Simulation summary

At the r2SCAN meta-GGA level, the (20-1) surface of La2W2Si2C [C2/m] (ending in half a plane of C over La) shows a vertical relaxation of surface carbon (negative towards the centre of the slab) of -0.46 Å.

According to r2SCAN+U, Zr$_2$MoO$_6$(01$\bar{1}$) surface [P$\bar{1}$] (O termination above O and Zr$_2$MoO$_2$) has a vertical relaxation of surface oxygen (negative towards the centre of the slab) of 0.13 Å.

At the r2SCAN meta-GGA level, Sr$_3$Nb$_2$O$_7$(101) surface [I4/mmm] (half a plane of Sr termination above O, Sr and O) shows a vertical relaxation of surface strontium (negative towards the centre of the slab) of -0.30 Å.

According to r2SCAN meta-GGA, LiYCu$_2$P$_2$(01$\bar{1}$1) surface [P$\bar{3}$m1] (half a plane of Li termination above Cu) has a vertical relaxation of surface lithium (negative towards the centre of the slab) of -0.04 Å.

According to r2SCAN+rVV10, TaTe$_4$(110) surface [P4/ncc] (2 Te termination above Te) has a vertical relaxation of surface tellurium (negative towards the centre of the slab) of 0.01 Å.

At the r2SCAN+rVV10 level, beta-TeO$_2$(106) surface [Pbca] (0.5 O (out of TeO) termination above Te$_{0.5}$O$_{0.5}$ (out of TeO$_2$), half a plane of O, 0.5 O (out of TeO$_2$), 0.5 Te (out of TeO), half a plane of TeO, half a plane of TeO$_2$, half a plane of O, half a plane of O, half a plane of TeO$_2$, half a plane of TeO, Te$_{0.5}$O (out of TeO), TeO$_{1.5}$ (out of TeO$_2$), O, half a plane of O, Te$_{0.5}$O$_{1.5}$ (out of TeO$_2$), TeO$_{0.5}$ (out of TeO) and TeO) shows a vertical relaxation of surface oxygen (negative towards the centre of the slab) of -0.04 Å.

At the r2SCAN meta-GGA level, the (100) surface of Pd5AuGe [P4/mmm] (ending in half a plane of Pd2Au over Pd3Ge) shows a vertical relaxation of surface palladium (negative towards the centre of the slab) of -0.13 Å and a vertical relaxation of surface gold (negative towards the centre of the slab) of -0.15 Å.

At the r2SCAN meta-GGA level, NaNd$_3$GeS$_7$(10$\bar{1}$0) surface [P6$_3$] (half a plane of Na termination above S) shows a vertical relaxation of surface sodium (negative towards the centre of the slab) of 0.19 Å.